Calculated properties

crystal	symmetry	system	method	result
In₃Al₃P₅Sb	P3m1	+3% (101̄0) biaxial strain, out-of-plane dimension fixed	DFT (PBEsol)	density of states N(E) averaged over approximately E_F ± 0.4 eV 0.117 states/eV per atom; strain energy 20.21 meV per atom; ⟨σ_∥⟩ (tension positive) 4.239 GPa
Be3Cd3SeTe5	P3m1	-	SCAN+rVV10	calculated bandgap energy 1.02 eV